First-principles data

With r²SCAN, we obtain for Cu8As [Cmcm] a computed VBM–CBM gap of 0.00 eV.
Calculations on the TiCuGe(210) surface [Pnma, orthorhombic] with r²SCAN yield a workfunction of 4.56 eV.
With band alignment (HSE06, as a correction to r²SCAN+rVV10), we obtain for the Ca$_{2}$Ti$_{3}$O$_{8}$(100) surface [C2/m, monoclinic] (atoms: as cut, against: water) a height of the HSE06 conduction band edge above the water reduction level at pH 7 of 5.85 eV, a HSE06 driving force for water oxidation at pH 7 of -2.66 eV and a limiting driving force for water splitting at pH 7 (HSE06) of -2.66 eV.
Calculations on the (001) surface of YZrBi [I4/mmm] with PBEsol yield a workfunction of 2.57 eV.
With r²SCAN+rVV10, we obtain for CrTi$_{3}$Se$_{8}$ [R$\bar{3}$m, rhombohedral] an energy barrier for interlayer sliding of 2.98 meV Å⁻² and an energy barrier for interlayer sliding at the more resistant gap if two exist of 2.98 meV Å⁻².
With r²SCAN, we obtain for ZrSnO$_{4}$ [P2/c, monoclinic] a self-trapping energy of the hole polaron of 0.731 eV and a self-trapped hole level depth of 1.93 eV.
Calculations on K2ZrTe3 [P21/c] with r²SCAN+rVV10 yield a formation enthalpy of -1.21 eV atom⁻¹.
Calculations on Fe$_{2}$Ni$_{3}$ [C2/m, monoclinic] with r²SCAN+rVV10 yield a shear elastic modulus of 78 GPa and an elastic modulus (E) of 207 GPa.